Simulation summary

Q: What does rev-vdW-DF2 give for a 3-atom W cluster on Si(100)-(2×1):H with one H on each dimer atom (putative global minimum, including any reaction with the surface) (remark: the same calculation in r2SCAN+rVV10 missed its lab check; an atom lies within the surface; it reacts with the surface, and a lower structure may well be missing)?
A: The ΔE per atom relative to bulk metal is 2.44 eV and the average binding energy per atom of the supported cluster, free-atom reference (positive = bound) is 6.30 eV.

Task: estimate the rev-vdW-DF2 result for a 4-atom Ni cluster on α-cristobalite SiO2(101) with 4.9 F per nm² (lowest form found, unreacted with the surface) (remark: the same calculation in r2SCAN+rVV10 missed its lab check).
Answer: ΔE per atom relative to bulk metal 2.42 eV

Task: estimate the rev-vdW-DF2 result for a 3-atom Ir cluster on a free monolayer of MoS2, with one top S in 16 missing (lowest form found, unreacted with the surface) (remark: the same calculation in r2SCAN+rVV10 missed its lab check).
Answer: ΔE per atom relative to bulk metal 2.16 eV and average binding energy per atom of the supported cluster, free-atom reference (positive = bound) 5.55 eV